First-principles data

At the r2SCAN+rVV10 level, CmBr3 (Cmcm) shows a density-of-states mass m<sub>d</sub>* for holes of 1.7 m_0, an effective density of states in the valence band at room temperature of 5.8e+19 cm⁻³ and a spacing between the uppermost valence band and the next one of like spin of 0.20 eV.
At the r2SCAN+rVV10 level, GdI4 (C2/m) shows a density-of-states mass m<sub>d</sub>* for holes of 5.4 m_0, an effective density of states in the valence band at room temperature of 3.2e+20 cm⁻³ and a spacing between the uppermost valence band and the next one of like spin of 0.09 eV.
At the r2SCAN+rVV10 level, AgPH<sub>2</sub>Se<sub>2</sub> (C2/m) shows a density-of-states mass m<sub>d</sub>* for holes of 1.8 m_0, an effective density of states in the valence band at room temperature of 6e+19 cm⁻³ and a VB1–VB2 splitting of 0.15 eV.
According to r2SCAN+rVV10, Ba(NH<sub>3</sub>)<sub>2</sub>(BH<sub>4</sub>)<sub>2</sub> (Pnc2) has a density-of-states mass m<sub>d</sub>* for holes of 7.3 m_0, an effective density of states in the valence band at room temperature of 4.9e+20 cm⁻³ and a VB1–VB2 splitting of 0.00 eV.
At the r2SCAN+rVV10 level, Re<sub>2</sub>O<sub>5</sub>(SO<sub>4</sub>)<sub>2</sub> (Pbcm) shows a density-of-states mass m<sub>d</sub>* for holes of 17 m_0, an effective density of states in the valence band at room temperature of 1.8e+21 cm⁻³ and a VB1–VB2 splitting of 0.00 eV.
According to r2SCAN+rVV10, BiCdI (P2<sub>1</sub>/m) has a density-of-states mass m<sub>d</sub>* for holes of 1.2 m_0, an effective density of states in the valence band at room temperature of 3.2e+19 cm⁻³ and a VB1–VB2 splitting of 0.36 eV.
At the r2SCAN+rVV10 level, VSbS<sub>4</sub> (C2/m) shows a density-of-states mass m<sub>d</sub>* for holes of 5.6 m_0, an effective density of states in the valence band at room temperature of 3.3e+20 cm⁻³ and a spacing between the uppermost valence band and the next one of like spin of 0.04 eV.
According to r2SCAN+rVV10, SrZrBr<sub>6</sub> (C2/m) has a density-of-states mass m<sub>d</sub>* for holes of 7.1 m_0, an effective density of states in the valence band at room temperature of 4.8e+20 cm⁻³ and a VB1–VB2 splitting of 0.00 eV.